DFT results

| Crystal | Symmetry | Functional | Crystal density [g cm⁻³] | Cohesive energy [eV/atom] | Density of states at the Fermi energy [per eV per atom] | measured |
|---|---|---|---|---|---|---|
| bismuth monotelluride | Fm3̄m | r²SCAN+rVV10 | 8.40 | 2.60 | 0.703 | BiTe (tsumoite, P-3m1): density 8.23 g/cm³ (calculated from X-ray cell) |